{"formula": "Re2La3O9", "sg": "No. 2", "xc": "r²SCAN", "remark": "without LO-TO splitting", "highest-frequency Γ mode without LO–TO splitting [cm-1]": 767}